Relaxed structures from a DFT study of these cases:
- interstitial N in PtAl2 (Fm-3m)
- interstitial N next to a vacancy of Al in PtAl2 (Fm-3m)
- off-center N on Pt's site in PtAl2 (Fm-3m)
- N at a vacancy of Pt near Pt on Al's site in PtAl2 (Fm-3m)

They can include metastable forms and reference structures, such as a clean host or a free molecule. Learned potentials proposed many of the starting structures, and made any amorphous part.

A periodic cell (Al128NPt64), relaxed in r2SCAN:
193
Lattice="0 11.8118 11.8118 11.8118 0 11.8118 11.8118 11.8118 0" pbc="T T T"
Pt 5.814 5.885 0.091
Al 1.474 1.413 1.474
Al 4.366 4.277 1.54
Al 7.377 7.384 1.487
Al 10.33 10.315 1.472
N 2.953 4.404 2.953
Pt 8.848 5.903 2.953
Pt 8.851 11.798 2.953
Pt 11.764 14.698 2.953
Al 4.432 1.413 4.432
Al 1.54 4.277 4.366
Al 4.366 4.277 4.366
Al 7.364 4.421 4.415
Al 7.377 7.384 4.418
Al 10.327 7.369 4.432
Al 10.33 10.315 4.434
Al 13.284 10.307 4.434
Al 13.285 13.225 4.432
Al 4.489 7.57 4.489
Al 7.401 10.36 4.472
Al 10.317 13.255 4.453
Pt 0.091 5.885 5.814
Pt 5.814 5.885 5.814
Pt 8.846 2.965 5.914
Pt 8.852 8.835 5.918
Pt 11.804 11.783 5.914
Pt 8.871 14.776 5.914
Pt 14.765 14.698 5.953
Al 7.345 7.336 7.345
Al 7.382 1.466 7.382
Al 4.415 4.421 7.364
Al 10.332 4.434 7.386
Al 7.351 4.457 7.351
Al 1.487 7.384 7.377
Al 4.418 7.384 7.377
Al 10.332 7.366 7.386
Al 13.285 7.369 7.39
Al 7.386 10.332 7.386
Al 10.327 10.321 7.39
Al 13.284 10.315 7.388
Al 16.245 10.315 7.388
Al 4.472 10.36 7.401
Al 7.395 13.302 7.395
Al 10.336 13.278 7.382
Al 13.265 13.255 7.401
Al 16.264 13.255 7.401
Al 13.303 16.233 7.364
Al 10.367 16.269 7.351
Pt 5.914 2.965 8.846
Pt 2.953 5.903 8.848
Pt 11.804 14.776 8.846
Pt 11.804 2.965 8.871
Pt 8.859 5.901 8.859
Pt 14.765 5.903 8.869
Pt 5.918 8.835 8.852
Pt 11.799 8.835 8.866
Pt 2.953 11.798 8.851
Pt 8.859 11.807 8.859
Pt 14.765 11.798 8.867
Pt 5.914 14.776 8.871
Pt 8.859 17.713 8.859
Pt 11.799 20.647 8.852
Al 10.336 1.466 10.336
Al 7.386 4.434 10.332
Al 4.432 7.369 10.327
Al 7.386 7.366 10.332
Al 13.299 7.384 10.34
Al 16.23 7.384 10.34
Al 1.472 10.315 10.33
Al 4.434 10.315 10.33
Al 7.39 10.321 10.327
Al 10.332 10.332 10.332
Al 19.198 10.332 10.332
Al 13.246 10.36 10.316
Al 16.283 10.36 10.316
Al 4.453 13.255 10.317
Al 7.382 13.278 10.336
Al 10.322 13.302 10.322
Al 13.289 13.303 10.328
Al 16.241 13.303 10.328
Al 19.207 13.302 10.322
Al 10.332 16.245 10.332
Al 13.286 16.247 10.325
Al 16.244 16.247 10.325
Al 10.332 19.178 10.332
Al 13.285 19.181 10.327
Al 13.303 4.421 10.353
Al 10.367 4.457 10.367
Al 10.373 7.336 10.373
Al 7.351 16.269 10.367
Pt 8.871 2.965 11.804
Pt 8.866 8.835 11.799
Pt 14.765 8.944 11.76
Pt 5.914 11.783 11.804
Pt 11.797 11.847 11.797
Pt 17.733 11.847 11.797
Pt 2.953 14.698 11.764
Pt 8.846 14.776 11.804
Pt 14.765 14.778 11.799
Pt 11.815 17.711 11.815
Pt 17.714 17.711 11.815
Pt 8.852 20.647 11.799
Pt 14.765 20.653 11.8
Pt 11.804 23.595 11.804
Pt 11.903 5.885 11.903
Al 13.229 7.57 13.229
Al 16.301 7.57 13.229
Al 10.316 10.36 13.246
Al 19.213 10.36 13.246
Al 10.353 4.421 13.303
Al 7.39 7.369 13.285
Al 10.34 7.384 13.299
Al 4.434 10.307 13.284
Al 7.388 10.315 13.284
Al 13.281 10.41 13.281
Al 16.248 10.41 13.281
Al 4.432 13.225 13.285
Al 7.401 13.255 13.265
Al 10.328 13.303 13.289
Al 13.28 13.315 13.28
Al 16.25 13.315 13.28
Al 19.202 13.303 13.289
Al 22.128 13.255 13.265
Al 7.364 16.233 13.303
Al 10.325 16.247 13.286
Al 13.288 16.242 13.288
Al 16.241 16.242 13.288
Al 19.205 16.247 13.286
Al 10.327 19.181 13.285
Al 13.288 19.189 13.288
Al 16.241 19.189 13.288
Al 13.284 22.119 13.284
Al 13.351 4.277 13.351
Pt 8.869 5.903 14.765
Pt 14.765 6.46 14.765
Pt 11.76 8.944 14.765
Pt 17.769 8.944 14.765
Pt 8.867 11.798 14.765
Pt 14.765 11.85 14.765
Pt 5.953 14.698 14.765
Pt 11.799 14.778 14.765
Pt 17.73 14.778 14.765
Pt 14.765 17.716 14.765
Pt 11.8 20.653 14.765
Pt 17.73 20.653 14.765
Pt 14.765 23.583 14.765
Al 10.34 7.384 16.23
Al 7.388 10.315 16.245
Al 13.281 10.41 16.248
Al 16.248 10.41 16.248
Al 10.328 13.303 16.241
Al 13.28 13.315 16.25
Al 16.25 13.315 16.25
Al 19.202 13.303 16.241
Al 10.325 16.247 16.244
Al 13.288 16.242 16.241
Al 16.241 16.242 16.241
Al 19.205 16.247 16.244
Al 22.165 16.233 16.226
Al 13.288 19.189 16.241
Al 16.241 19.189 16.241
Al 19.202 19.181 16.244
Al 16.246 22.119 16.246
Al 13.229 7.57 16.301
Al 10.316 10.36 16.283
Al 7.401 13.255 16.264
Pt 11.797 11.847 17.733
Pt 17.733 11.847 17.733
Pt 14.765 14.778 17.73
Pt 11.815 17.711 17.714
Pt 17.714 17.711 17.714
Pt 20.678 20.647 17.73
Pt 14.765 20.653 17.73
Pt 17.725 23.595 17.725
Pt 14.765 8.944 17.769
Al 10.332 10.332 19.198
Al 13.246 10.36 19.213
Al 10.322 13.302 19.207
Al 13.289 13.303 19.202
Al 16.241 13.303 19.202
Al 13.286 16.247 19.205
Al 16.244 16.247 19.205
Al 19.198 16.245 19.198
Al 22.184 19.147 19.157
Al 16.244 19.181 19.202
Al 19.197 19.178 19.197
Al 19.202 22.133 19.202
Pt 17.73 20.647 20.678
Pt 20.671 23.619 20.671
Al 13.265 13.255 22.128
Al 22.139 22.133 22.139
Al 16.226 16.233 22.165
Al 19.157 19.147 22.184

A periodic cell (Al128NPt64), relaxed in r2SCAN:
193
Lattice="0 11.8118 11.8118 11.8118 0 11.8118 11.8118 11.8118 0" pbc="T T T"
Al 7.336 7.343 1.419
Al 10.375 10.382 1.419
Al 1.402 1.317 1.587
Al 4.589 4.504 1.587
Pt 2.98 2.926 2.87
Pt 8.849 5.921 2.93
Pt 11.797 8.869 2.93
Pt 5.918 2.941 2.997
Pt 14.776 11.8 2.997
Al 7.392 4.446 4.431
Al 4.384 7.358 4.385
Al 7.372 7.392 4.41
Al 10.315 7.402 4.419
Al 10.326 10.345 4.41
Al 13.272 10.325 4.431
Al 7.361 10.357 4.406
Al 10.36 13.334 4.385
Al 4.491 1.415 4.53
Al 1.437 4.469 4.485
Al 4.468 4.469 4.512
Al 13.249 13.25 4.512
Pt 2.958 2.948 5.894
Pt 8.857 2.959 5.901
Pt 5.904 5.938 5.914
Pt 11.794 5.924 5.886
Pt 8.832 8.885 5.89
Pt 14.758 8.86 5.901
Pt 11.779 11.814 5.914
Al 7.396 1.478 7.395
Al 4.428 4.432 7.393
Al 7.379 4.446 7.381
Al 10.31 4.463 7.356
Al 1.481 7.394 7.385
Al 4.417 7.396 7.388
Al 7.383 7.401 7.384
Al 10.315 7.402 7.364
Al 13.255 7.407 7.356
Al 10.317 10.335 7.384
Al 13.272 10.339 7.381
Al 16.24 10.322 7.395
Al 4.382 10.373 7.418
Al 7.362 10.356 7.388
Al 7.345 13.336 7.418
Al 10.322 13.301 7.388
Al 13.286 13.29 7.393
Al 16.245 13.285 7.398
Al 10.324 16.236 7.385
Al 13.294 16.235 7.387
Pt 11.767 2.969 8.805
Pt 14.749 5.951 8.805
Pt 5.911 2.958 8.856
Pt 8.862 5.923 8.86
Pt 0.005 8.864 8.869
Pt 5.893 8.871 8.858
Pt 11.795 8.856 8.86
Pt 8.847 11.824 8.858
Pt 14.76 11.806 8.856
Pt 11.816 14.769 8.862
Pt 8.853 17.713 8.869
Pt 14.76 17.714 8.862
Al 13.143 4.574 10.125
Al 10.348 1.501 10.318
Al 7.379 4.438 10.33
Al 10.299 4.427 10.338
Al 4.427 7.379 10.332
Al 7.375 7.394 10.332
Al 10.343 7.375 10.348
Al 13.29 7.419 10.338
Al 16.217 7.37 10.318
Al 1.49 10.33 10.34
Al 4.414 10.313 10.345
Al 7.37 10.347 10.347
Al 10.323 10.343 10.332
Al 13.28 10.338 10.33
Al 16.244 10.334 10.334
Al 19.198 10.332 10.346
Al 4.553 13.165 10.261
Al 7.405 13.304 10.345
Al 10.338 13.29 10.332
Al 13.29 13.289 10.334
Al 16.242 13.287 10.329
Al 19.196 13.285 10.334
Al 7.388 16.228 10.34
Al 10.335 16.237 10.337
Al 13.293 16.236 10.335
Al 16.24 16.239 10.334
Al 10.331 19.199 10.338
Al 13.293 19.194 10.337
N 14.277 3.441 11.174
Pt 5.906 5.906 11.81
Pt 11.832 5.886 11.817
Pt 8.86 8.858 11.81
Pt 14.764 8.876 11.812
Pt 20.668 8.862 11.811
Pt 5.893 11.824 11.826
Pt 11.812 11.812 11.81
Pt 17.715 11.814 11.81
Pt 8.866 14.761 11.82
Pt 14.771 14.759 11.818
Pt 20.654 14.765 11.812
Pt 11.817 17.712 11.805
Pt 14.768 20.663 11.82
Al 13.509 4.209 12.843
Al 10.356 4.425 13.277
Al 7.395 7.375 13.287
Al 10.339 7.379 13.29
Al 13.293 7.361 13.277
Al 16.211 7.38 13.265
Al 4.431 10.297 13.311
Al 7.386 10.332 13.289
Al 10.343 10.323 13.287
Al 13.288 10.332 13.289
Al 16.243 10.338 13.288
Al 19.199 10.331 13.292
Al 7.421 13.287 13.311
Al 10.34 13.282 13.292
Al 13.287 13.287 13.289
Al 16.244 13.286 13.29
Al 19.192 13.287 13.288
Al 22.149 13.319 13.265
Al 7.404 16.226 13.286
Al 10.337 16.247 13.286
Al 13.29 16.24 13.286
Al 16.243 16.242 13.289
Al 19.198 16.242 13.289
Al 10.33 19.2 13.271
Al 13.282 19.193 13.286
Al 16.247 19.19 13.292
Al 13.303 22.126 13.286
Al 4.567 13.151 13.403
Pt 11.893 2.988 14.696
Pt 14.729 5.825 14.696
Pt 17.701 8.836 14.74
Pt 20.693 11.828 14.74
Pt 8.873 5.891 14.764
Pt 11.826 8.844 14.764
Pt 8.879 11.795 14.772
Pt 14.765 11.812 14.762
Pt 11.81 14.767 14.764
Pt 17.717 14.764 14.762
Pt 14.762 17.719 14.764
Pt 17.734 20.651 14.772
Al 10.339 7.379 16.239
Al 13.311 7.366 16.222
Al 7.401 10.317 16.247
Al 10.347 10.318 16.248
Al 13.298 10.326 16.24
Al 16.252 10.329 16.243
Al 10.339 13.285 16.243
Al 13.285 13.284 16.235
Al 16.244 13.285 16.232
Al 19.2 13.278 16.243
Al 16.246 16.244 16.235
Al 19.203 16.231 16.24
Al 22.164 16.219 16.222
Al 10.32 16.254 16.222
Al 13.278 16.252 16.227
Al 13.276 19.21 16.222
Al 16.244 19.19 16.243
Al 19.211 19.182 16.248
Al 7.406 13.269 16.254
Al 16.261 22.124 16.254
Pt 14.768 8.859 17.711
Pt 11.823 11.802 17.719
Pt 17.699 11.83 17.741
Pt 14.762 14.767 17.688
Pt 20.67 14.761 17.711
Pt 17.727 17.706 17.719
Pt 23.615 17.726 17.732
Pt 20.683 20.658 17.728
Pt 17.751 23.591 17.756
Al 13.281 16.248 19.126
Al 10.346 10.331 19.199
Al 13.313 10.354 19.215
Al 10.317 13.264 19.172
Al 13.275 13.308 19.195
Al 16.211 13.318 19.185
Al 19.175 16.216 19.215
Al 16.221 16.255 19.195
Al 16.265 19.212 19.172
Al 19.199 19.184 19.199
Al 22.148 19.193 19.211
Al 19.217 22.124 19.215
Pt 14.723 11.902 20.747
Pt 17.628 14.807 20.747
Pt 17.727 20.659 20.684
Pt 20.682 23.614 20.684
Al 13.43 13.606 22.24
Al 15.924 16.1 22.24
Al 19.167 19.164 22.174
Al 22.177 22.174 22.174
Pt 11.908 11.911 23.566
Pt 17.618 17.621 23.566

A periodic cell (Al128NPt64), relaxed in r2SCAN:
193
Lattice="0 11.8118 11.8118 11.8118 0 11.8118 11.8118 11.8118 0" pbc="T T T"
Al 4.279 4.393 1.213
Al 1.401 1.341 1.54
Al 7.379 7.381 1.467
Al 10.343 10.345 1.468
Pt 2.953 2.922 2.939
Pt 5.828 2.988 2.885
Pt 2.953 5.833 2.921
Pt 8.847 5.9 2.949
Pt 11.799 8.849 2.953
Pt 14.765 11.804 2.985
Al 7.368 4.41 4.406
Al 4.405 7.367 4.411
Al 7.379 7.386 4.424
Al 10.317 7.385 4.429
Al 7.372 10.335 4.416
Al 10.324 10.335 4.423
Al 13.273 10.323 4.435
Al 10.355 13.33 4.392
Al 4.479 1.429 4.514
Al 1.439 4.472 4.496
Al 4.467 4.472 4.496
Al 13.238 13.241 4.514
Pt 5.919 5.915 5.915
Pt 11.796 5.904 5.896
Pt 8.845 8.868 5.904
Pt 14.765 8.867 5.903
Pt 11.776 11.81 5.919
Pt 14.765 14.756 5.915
Al 7.4 1.487 7.389
Al 4.428 4.425 7.393
Al 7.392 4.427 7.383
Al 10.352 4.412 7.394
Al 1.481 7.385 7.383
Al 4.425 7.385 7.383
Al 7.389 7.385 7.386
Al 10.325 7.387 7.376
Al 13.25 7.415 7.351
Al 4.42 10.339 7.387
Al 7.37 10.347 7.385
Al 10.318 10.331 7.391
Al 13.276 10.339 7.385
Al 16.254 10.339 7.385
Al 7.352 13.325 7.404
Al 10.318 13.299 7.389
Al 13.283 13.287 7.399
Al 16.246 13.287 7.399
Al 10.326 16.239 7.383
Al 13.289 16.237 7.393
Pt 5.907 2.956 8.865
Pt 11.89 2.987 8.914
Pt 8.869 5.902 8.858
Pt 5.909 8.852 8.857
Pt 11.797 8.858 8.864
Pt 2.953 11.829 8.874
Pt 8.844 11.823 8.86
Pt 14.765 11.805 8.858
Pt 11.81 14.768 8.865
Pt 14.765 17.713 8.861
Pt 11.809 20.664 8.857
Al 10.33 1.493 10.335
Al 7.387 4.43 10.334
Al 10.336 4.423 10.336
Al 13.387 4.492 10.326
Al 4.432 7.375 10.333
Al 7.386 7.383 10.336
Al 10.334 7.383 10.341
Al 13.289 7.4 10.325
Al 16.24 7.4 10.325
Al 1.483 10.296 10.335
Al 4.422 10.296 10.335
Al 7.367 10.346 10.346
Al 10.324 10.344 10.335
Al 13.283 10.333 10.335
Al 16.247 10.333 10.335
Al 19.205 10.344 10.335
Al 4.504 13.188 10.25
Al 7.388 13.305 10.335
Al 10.334 13.288 10.335
Al 13.288 13.284 10.333
Al 16.242 13.284 10.333
Al 19.196 13.288 10.335
Al 7.381 16.235 10.336
Al 10.331 16.242 10.334
Al 13.289 16.237 10.336
Al 16.24 16.237 10.336
Al 10.332 19.195 10.336
Al 13.286 19.186 10.333
N 14.765 3.99 11.593
Pt 8.857 2.953 11.812
Pt 5.909 5.901 11.811
Pt 11.815 5.887 11.799
Pt 8.856 8.866 11.811
Pt 14.765 8.858 11.813
Pt 20.673 8.866 11.811
Pt 0.031 11.828 11.81
Pt 5.875 11.828 11.81
Pt 11.809 11.811 11.814
Pt 17.721 11.811 11.814
Pt 8.861 14.765 11.812
Pt 14.765 14.757 11.814
Pt 5.903 17.699 11.799
Pt 11.809 17.713 11.811
Pt 14.765 20.656 11.82
Al 13.439 4.393 13.025
Al 10.348 4.425 13.281
Al 7.391 7.381 13.284
Al 10.338 7.381 13.279
Al 13.304 7.358 13.284
Al 16.226 7.358 13.284
Al 4.421 10.298 13.304
Al 7.375 10.345 13.28
Al 10.334 10.332 13.297
Al 13.288 10.327 13.287
Al 16.242 10.327 13.287
Al 19.196 10.332 13.297
Al 7.391 13.306 13.289
Al 10.333 13.289 13.288
Al 13.287 13.284 13.287
Al 16.242 13.284 13.287
Al 19.197 13.289 13.288
Al 22.139 13.306 13.289
Al 7.369 16.237 13.281
Al 10.328 16.24 13.287
Al 13.289 16.24 13.286
Al 16.24 16.24 13.286
Al 19.201 16.24 13.287
Al 10.327 19.193 13.284
Al 13.281 19.187 13.293
Al 16.248 19.187 13.293
Al 13.296 22.11 13.304
Al 4.505 13.153 13.352
Pt 11.89 2.988 14.697
Pt 8.871 5.9 14.761
Pt 5.918 8.849 14.765
Pt 11.827 8.837 14.755
Pt 17.702 8.837 14.755
Pt 8.853 11.824 14.763
Pt 14.765 11.81 14.761
Pt 20.676 11.824 14.763
Pt 11.814 14.767 14.757
Pt 17.716 14.767 14.757
Pt 14.765 17.715 14.768
Al 10.339 7.386 16.236
Al 13.313 7.367 16.223
Al 7.394 10.335 16.235
Al 10.345 10.335 16.227
Al 13.286 10.328 16.24
Al 16.243 10.328 16.24
Al 7.362 13.33 16.204
Al 10.331 13.291 16.242
Al 13.286 13.287 16.229
Al 16.243 13.287 16.229
Al 19.199 13.291 16.242
Al 10.324 16.236 16.234
Al 13.281 16.243 16.232
Al 16.249 16.243 16.232
Al 19.206 16.236 16.234
Al 22.162 16.222 16.218
Al 13.285 19.198 16.236
Al 16.245 19.198 16.236
Al 19.212 19.197 16.241
Al 16.257 22.135 16.247
Pt 8.873 8.868 17.716
Pt 14.765 8.857 17.711
Pt 5.941 11.81 17.73
Pt 11.813 11.82 17.716
Pt 17.716 11.82 17.716
Pt 8.857 14.766 17.71
Pt 14.765 14.768 17.694
Pt 20.672 14.766 17.71
Pt 17.734 17.715 17.707
Pt 23.61 17.727 17.726
Al 10.348 10.347 19.197
Al 13.298 10.339 19.198
Al 10.366 13.325 19.216
Al 13.296 13.302 19.17
Al 16.234 13.302 19.17
Al 19.177 16.223 19.206
Al 13.296 16.252 19.171
Al 16.233 16.252 19.171
Al 16.28 19.227 19.162
Al 19.204 19.198 19.187
Al 22.14 19.196 19.198
Al 19.211 22.143 19.203
Pt 14.765 17.779 20.59
Pt 8.874 11.823 20.672
Pt 17.639 14.798 20.726
Pt 20.661 17.714 20.67
Pt 17.732 20.669 20.676
Al 13.213 13.188 22.062
Al 16.143 16.304 22.137
Al 19.196 19.194 22.153
Al 22.162 22.158 22.157

A periodic cell (Al127NPt64), relaxed in r2SCAN:
192
Lattice="0 11.8118 11.8118 11.8118 0 11.8118 11.8118 11.8118 0" pbc="T T T"
Pt 5.882 5.896 0.02
Pt 8.869 8.883 0.02
Al 4.398 4.397 1.483
Al 7.38 7.385 1.475
Al 10.368 10.367 1.483
Pt 5.896 2.946 2.948
Pt 11.818 8.869 2.948
Pt 14.764 11.812 2.982
Pt 11.89 14.686 3.467
Al 4.438 1.493 4.437
Al 4.418 4.417 4.425
Al 7.373 4.431 4.414
Al 4.38 7.337 4.368
Al 7.378 7.386 4.408
Al 10.334 7.391 4.414
Al 10.348 10.346 4.425
Al 13.271 10.327 4.437
Al 7.428 10.385 4.368
Al 1.54 4.46 4.599
Al 10.305 13.224 4.599
Al 13.397 13.18 4.626
Pt 5.89 5.918 5.872
Pt 8.846 8.875 5.872
Pt 11.816 11.752 5.998
Pt 8.832 14.759 5.967
Pt 14.824 14.76 5.998
Pt 11.818 17.745 5.967
Al 10.327 4.438 7.349
Al 7.384 1.472 7.367
Al 7.37 4.436 7.351
Al 4.451 4.473 7.409
Al 1.501 7.399 7.401
Al 4.426 7.385 7.373
Al 7.366 7.399 7.352
Al 10.329 7.395 7.351
Al 13.293 7.381 7.367
Al 4.427 10.338 7.361
Al 7.379 10.339 7.373
Al 10.291 10.314 7.409
Al 13.333 10.313 7.419
Al 16.251 10.325 7.397
Al 16.264 13.243 7.419
Al 7.366 13.264 7.401
Al 10.333 16.244 7.442
Al 10.333 13.281 7.452
Al 13.301 13.275 7.469
Al 13.295 16.243 7.452
Pt 8.841 5.924 8.812
Pt 5.897 8.868 8.843
Pt 5.903 2.954 8.851
Pt 0.01 8.868 8.868
Pt 11.811 8.861 8.851
Pt 8.843 11.804 8.89
Pt 14.784 11.792 8.907
Pt 5.897 14.755 8.868
Pt 11.814 14.763 8.895
Pt 8.85 17.726 8.891
Pt 14.772 17.734 8.89
Al 10.319 4.445 10.248
Al 10.326 1.493 10.284
Al 13.272 4.438 10.284
Al 7.352 4.478 10.29
Al 4.441 7.396 10.341
Al 7.373 7.392 10.317
Al 10.287 7.413 10.29
Al 13.328 7.408 10.296
Al 16.247 7.378 10.333
Al 1.523 10.322 10.318
Al 4.431 10.333 10.328
Al 7.369 10.323 10.341
Al 10.335 10.334 10.349
Al 19.199 10.33 10.333
Al 4.442 13.242 10.318
Al 19.168 13.249 10.296
Al 16.243 16.242 10.349
Al 13.287 10.325 10.356
Al 16.26 10.317 10.36
Al 7.38 13.29 10.355
Al 10.329 13.282 10.362
Al 13.296 13.28 10.366
Al 16.252 13.289 10.356
Al 7.376 16.239 10.351
Al 10.331 16.246 10.359
Al 13.295 16.247 10.362
Al 10.337 19.2 10.351
Al 13.286 19.197 10.355
Pt 8.777 2.966 11.713
Pt 11.799 5.988 11.713
Pt 5.912 5.92 11.82
Pt 14.772 8.842 11.829
Pt 2.963 8.861 11.822
Pt 8.845 8.853 11.82
Pt 5.904 11.802 11.822
Pt 11.812 11.798 11.826
Pt 17.734 11.805 11.829
Pt 8.851 14.766 11.826
Pt 14.779 14.765 11.826
Pt 11.811 17.726 11.826
Al 13.148 4.245 13.134
Al 10.236 4.529 13.095
Al 22.332 13.428 13.134
N 11.557 3.207 13.303
Al 13.262 7.347 13.277
Al 16.204 7.344 13.317
Al 7.401 7.364 13.314
Al 10.34 7.389 13.291
Al 4.415 10.349 13.29
Al 7.383 10.333 13.298
Al 10.331 10.327 13.294
Al 13.29 10.322 13.296
Al 16.245 10.331 13.295
Al 19.232 10.373 13.317
Al 4.375 13.286 13.282
Al 7.374 13.283 13.294
Al 10.335 13.287 13.292
Al 13.288 13.288 13.29
Al 16.254 13.286 13.296
Al 19.23 13.314 13.277
Al 7.373 16.239 13.295
Al 10.338 16.238 13.291
Al 13.289 16.241 13.292
Al 16.25 16.245 13.294
Al 19.187 16.236 13.291
Al 10.338 19.203 13.295
Al 13.294 19.202 13.294
Al 16.243 19.194 13.298
Al 13.29 22.201 13.282
Pt 14.652 5.795 14.723
Pt 20.782 11.924 14.723
Pt 5.901 8.864 14.766
Pt 11.812 8.855 14.766
Pt 17.718 8.858 14.756
Pt 8.862 11.812 14.766
Pt 14.761 11.815 14.759
Pt 11.814 14.763 14.766
Pt 17.722 14.764 14.766
Pt 8.863 17.713 14.756
Pt 14.765 17.714 14.766
Pt 20.724 17.665 14.77
Al 10.344 7.374 16.25
Al 13.273 7.369 16.233
Al 7.387 10.327 16.239
Al 10.333 10.325 16.237
Al 13.293 10.329 16.23
Al 16.246 10.331 16.225
Al 7.377 13.282 16.233
Al 10.337 13.287 16.239
Al 13.29 13.286 16.239
Al 16.248 13.284 16.23
Al 19.208 13.303 16.233
Al 10.335 16.241 16.236
Al 13.289 16.239 16.239
Al 16.251 16.243 16.237
Al 19.203 16.232 16.25
Al 13.295 19.199 16.233
Al 16.249 19.189 16.239
Al 19.214 19.174 16.225
Al 16.226 22.163 16.223
Al 22.123 16.265 16.376
Pt 14.771 8.846 17.69
Pt 11.814 11.8 17.704
Pt 17.73 11.805 17.69
Pt 8.846 14.763 17.702
Pt 14.776 14.762 17.704
Pt 11.814 17.73 17.702
Pt 17.725 17.72 17.715
Pt 14.777 20.676 17.706
Pt 20.668 20.664 17.715
Pt 17.712 23.611 17.706
Al 10.342 10.329 19.181
Al 13.297 10.332 19.174
Al 10.333 13.283 19.167
Al 13.292 13.284 19.173
Al 16.245 13.279 19.174
Al 13.293 16.243 19.167
Al 16.247 16.234 19.181
Al 19.182 16.257 19.222
Al 16.249 19.199 19.191
Al 19.196 19.192 19.202
Al 22.132 19.206 19.222
Al 19.19 22.139 19.191
Pt 11.81 14.767 20.632
Pt 8.865 11.802 20.654
Pt 14.765 11.811 20.654
Pt 14.775 17.711 20.654
Pt 17.725 20.663 20.68
Al 13.278 13.298 22.142
Al 16.247 16.252 22.131
Al 22.137 22.141 22.131
Al 19.19 19.198 22.177
Pt 11.802 11.76 23.538
Pt 14.817 14.774 23.538
